Hf4CN2 in C2/m by DFT-r2SCAN → compression modulus 220 GPa
Li$_{2}$ZnSiSe$_{4}$ in I$\bar{4}$2m by r²SCAN+rVV10 → compression modulus 44 GPa
Cs$_{2}$NiPt$_{3}$Ge$_{4}$ in P1 by DFT-r2SCAN → compression modulus 74 GPa
Nd$_{3}$Mn$_{4}$Sn$_{4}$ in Immm by DFT-r2SCAN → compression modulus 70 GPa
AgPdF$_{6}$ in P$\bar{1}$ by DFT-r2SCAN → compression modulus 36 GPa
Ti3Au2ZnGa6 in P4/mmm by r²SCAN+rVV10 → compression modulus 131 GPa
La$_{3}$BiN in P6$_{3}$/mmc by r²SCAN+rVV10 → compression modulus 59 GPa
K$_{9}$Hg$_{5}$TlTe$_{5}$ in P1 by r²SCAN+rVV10 → compression modulus 17 GPa